Calculated properties

Formula & Case & Method & Remark & Stable charge across the gap of amorphous InGa3Zn2O8 [e] \\
\hline
Al substituting for Ga, with H added, near the a-Al$_2$O$_3$/a-InGa$_3$Zn$_2$O$_8$ interface & 0.3 Å deep in a-InGa$_3$Zn$_2$O$_8$, measured from interface 1 & HSE & one site in one model; shallow levels aren't counted & 1 \\
defect complex of an oxygen vacancy and an added hydrogen atom near the a-HfO$_2$/a-InGa$_3$Zn$_2$O$_8$ heterointerface & 2.0 Å deep in a-HfO$_2$, measured from interface 1 & r²SCAN & one site in one model; shallow levels aren't counted; the passivant doesn't stay bonded at the defect; includes a wider rearrangement of the stack & 3 \\